α-cristobalite SiO$_{2}$(101) slab bearing 4.9 single silanols (≡Si-OH) per square nanometer of surface, band of the S-H stretch of SH bonded to Hf (one mode per cell) at the reacting site after the step O-HfBr3* + H2S → O-HfBr2(SH)* + HBr (earlier: HfBr4 binds at O-H and loses Br as HBr), 1.6 nm² per periodic cell / r²SCAN+rVV10 (remark: such values missed their lab check in r2SCAN+rVV10; the product may have lower forms) / harmonic wavenumber 2661 cm-1 / anharmonic wavenumber (Morse estimate) 2554 cm-1 / harmonic wavenumber with D in place of H 1910 cm-1